| Compound | Symmetry | Case | Method | Onset of strong absorption (10 per μm) [eV] | Reflectance at 589 nm [%] | Refractive index at 589 nm | Refractive index at 193 nm | Extinction coefficient at 193 nm |
|---|---|---|---|---|---|---|---|---|
| Au2CdGeS4 | Pmn2_1, orthorhombic | fixed Ag2CdGeS4 cell | DFT-r2SCAN | 2.625 | 25.62 | 3.018 | 2.189 | 1.639 |